Simulation summary

H-passivated Si(111), one H per top Si, reaction Si-H* + HfCl4 → Si-HfCl3* + HCl (ligand exchange on a hydrogen-ended surface), surface cell area 1.15 nm²; transition-state theory on HSE06-D3(BJ)//r2SCAN+rVV10 (remark: not checked against measurements); log k (base 10, s⁻¹) referenced to the adsorbed state, T = 300 °C: -4.2; log k (base 10, s⁻¹) referenced to the adsorbed state, T = 400 °C: -1.7
amorphous SiO2 with 4.1 OH per nm², reaction O-SiPh(OMe)2* + H2O → O-SiPh(OH)(OMe)* + MeOH (co-reactant's ligand exchange; following O-H* + SiPh(OMe)3 → O-SiPh(OMe)2* + MeOH; the grafted Si is bonded to one O of the surface), 1.45 nm² cell; transition-state theory on r2SCAN+rVV10 (remark: this method missed its lab check on barriers; a higher saddle may lie on the way; one patch of a glass that a learned potential made); log k (base 10, s⁻¹) referenced to the adsorbed state, T = 300 °C: 2.6; log k (base 10, s⁻¹) referenced to the adsorbed state, T = 400 °C: 3.9